DFT results

Crystal & Space group & Theory & Result \\
\hline
Ge$_{2}$N$_{8}$Si$_{3}$Sn & Cm & GGA-PBE & average bond length from Si to its 4 closest atoms 1.897 angstrom; average bond length from Sn to its 4 closest atoms 2.095 angstrom \\
CGeN$_{8}$Si$_{2}$Sn$_{2}$ & Pm & GGA-PBE & average bond length from Si to its 4 closest atoms 1.765 angstrom; average bond length from C to its 4 closest atoms 1.599 angstrom \\
SSe$_{7}$Si$_{4}$ & C2 & r²SCAN & average bond length from Si to its 4 closest atoms 2.271 angstrom \\
Ge$_{3}$Mg$_{4}$N$_{8}$Si & P1 & DFT-LDA & average bond length from Si to its 4 closest atoms 1.753 angstrom \\
Al$_{4}$BaSi$_{4}$Zr & P2/m & GGA-PBE & average bond length from Si to its 4 closest atoms 2.541 angstrom \\
Al$_{8}$C$_{3}$Ge$_{2}$Si & Cm & GGA-PBE & average bond length from Si to its 4 closest atoms 2.502 angstrom; average bond length from Ge to its 4 closest atoms 2.584 angstrom \\